With r2SCAN+U, we obtain for KCr2O4 (P2_1/m, monoclinic) (remark: the magnetic order is undecided) a net spin moment of 0.71 μ_B/atom.